Computed values

When a surface Mo atom (bonded to 10 Mo, and to Nb and Cl of the adsorbate; 0.1 Å above the adsorbate-free surface's top heavy atom; one of 4 alike) beside reacted NbCl5 (split into Cl2Nb (on Mo) and 3 × Cl (on Mo)) on adsorbate-free Mo (110) facet (areal coverage of 0.89 per square nanometer) is calculated with r2SCAN on r2SCAN+rVV10 geometries (remark: other products may be lower), the Bader charge of Mo (ground state) is 0.08 e, the Bader charge of Mo (with the core hole, counting its charge) is -0.37 e and the range of the initial-state Mo 3d5/2 shifts over the like atoms (highest less lowest) is 0.31 eV. We ran vdW-DF2 on TaCl5 on unpassivated, bare Pd(111) (associative (non-dissociative) adsorption at 0.95 nm⁻²) and found that its shortest bond from adsorbate Ta to surface Pd is 2.74 Å. When gaseous BH3 (name: borane) is calculated with binary-encounter-Bethe (BEB) theory on Hartree-Fock orbitals with an ωB97M-V threshold (remark: this method missed its lab check), the peak total electron-impact ionization cross section is 3.24 Å². We ran RPBE on C diffusion along the coincidence interface of Ru(0001) with Ti-terminated TiN(111) (matched at 16:13 surface cells, rotated by 13.9°, TiN strained by 0.3% and 0.3%) (remark: the same calculation in r2SCAN missed its lab check; an idealized interface) and found that its migration barrier of the interstitial C (along [2-1-10]) is 2.34 eV and its migration barrier of the interstitial C (along [01-10]) is 2.34 eV.